Q: What does DFT-HSE06 give for the Sc(Si) defect in 4H-SiC (4H polytype, charge 0, spin 1/2, on the quasi-cubic site of Si, about Cs symmetry, nucleus: Sc with 4 C at 2.10 to 2.16 Å, part of the defect, 2.16 Å from the atom with the most spin) (remark: transition-metal guests' couplings missed their lab check)?
A: The principal ⁴⁵Sc hyperfine value (smallest in size) is -13.2 MHz, the principal ⁴⁵Sc hyperfine value (middle in size) is -20.8 MHz, the principal ⁴⁵Sc hyperfine value (largest in size) is 77.3 MHz and the core-polarization part of the isotropic ⁴⁵Sc hyperfine coupling is -16.1 MHz.